When neutral interstitial hydrogen (H_i) in AlN [F-43m] (54-site supercell) is calculated with DFT (r2SCAN) (remark: doubtful), the cell spin magnetic moment is 0.333 μB and the largest local magnetic moment (spin contribution) is 0.001 μB.